LAK on r2SCAN geometries run on non-crystalline InGaZnO4 formed by cooling at 3 kelvin per picosecond, H atom (of a hydroxyl; nearest O at 0.976 and 1.93 Å; its O has In at 2.22 Å (which has 6 O), In at 2.25 Å (6 O), Zn at 2.32 Å (5 O)) at interstitial H (charge +1; as a hydroxyl; nearest metals Zn at 2.3 Å, In at 2.7 Å, In at 2.7 Å, In at 2.8 Å and Zn at 3.0 Å) (remark: such values missed their lab check, which had only other elements; a learned potential made the glass) finished: nuclear quadrupole coupling constant C_Q of ²H = 0.266 MHz, EFG asymmetry parameter η = 0.01